First-principles data

compound; space group; system; functional; E_vac − EF [eV]
orthorhombic ZnMn₂N; Cmcm, orthorhombic; (010) slab; r2SCAN; 3.92
monoclinic GaCo₄Fe; C2/m, monoclinic; (310) slab; r2SCAN; 4.77
rhombohedral Hf₂Y₂N₃; R-3m, rhombohedral; (01-15) slab; r2SCAN; 2.71
rhombohedral Al₃IrZr₂; R-3m, rhombohedral; (21-31) slab; r2SCAN; 3.80
cubic ZnTcHf₂; Fm-3m, cubic; (210) slab; r2SCAN; 3.93
CaAu; Cmcm; (010) surface; r2SCAN; 2.62
orthorhombic TiGe; Pnma, orthorhombic; (210) slab; PBEsol; 4.37
orthorhombic ZnZr₃N; Cmcm, orthorhombic; (130) slab; r2SCAN; 3.71
hexagonal Zr₅Sb₄; P6₃/mcm, hexagonal; (10-11) slab; r2SCAN; 3.83
tetragonal Co₄Fe₃Ge; P4/mmm, tetragonal; (112) slab; r2SCAN; 4.80
tetragonal In₅PtTb; P4/mmm, tetragonal; (001) slab; r2SCAN; 4.20
tetragonal ZnHf₂; I4/mmm, tetragonal; (102) slab; r2SCAN; 4.12
hexagonal MgLi₄Ge; P6/mmm, hexagonal; (10-10) slab; r2SCAN; 2.80
tetragonal ordered TiIn₀.₈Al₀.₂; P4/mmm, tetragonal; (110) slab; r2SCAN; 4.03
Ti3NbAl2; P-3m1; (11-21) surface; PBEsol; 3.95
tetragonal Pd₅NaSi₂; I4/mmm, tetragonal; (101) slab; r2SCAN; 3.61
tetragonal Nb₅Ge₃; I4/mcm, tetragonal; (001) slab; r2SCAN; 3.78
tetragonal BeTa₂; I4/mcm, tetragonal; (100) slab; r2SCAN; 4.11
HfZn2Sn; P4/mmm; (111) surface; r2SCAN; 4.38
orthorhombic RhNi₂Y₆; Immm, orthorhombic; (100) slab, non-spin-polarized; r2SCAN; 2.89
Cu2SnSe2S; Cmc21; (010) surface; r2SCAN; 5.10
orthorhombic Zr₃S₄; Cmmm, orthorhombic; (111) slab; r2SCAN; 3.84
orthorhombic Ga₂Mo; Fddd, orthorhombic; (111) slab; r²SCAN+rVV10; 4.76
tetragonal OsMn₄V₅; P4/mmm, tetragonal; (110) slab; r2SCAN; 4.57